{"formula": "Cd3Zn2MgO6", "sg": "C2, #5", "xc": "DFT-PBEsol", "remark": "doubtful: the gap is so narrow that the bands may be inverted", "directionally averaged hole effective mass (harmonic mean) [m_e]": 0.215}
{"formula": "AlGaInAs3", "sg": "Pm, #6", "xc": "PBE+D3", "directionally averaged hole effective mass (harmonic mean) [m_e]": 0.090}
{"formula": "ordered ZrS0.5Se1.5", "sg": "Cm, #8", "case": "nanosheet, layer number N = 1", "xc": "rev-vdW-DF2", "directionally averaged hole effective mass (harmonic mean) [m_e]": 0.187}
{"formula": "ordered Mg0.5Cd0.5S0.5Te0.25Se0.25", "sg": "Pm, #6", "xc": "PW91", "directionally averaged hole effective mass (harmonic mean) [m_e]": 0.420}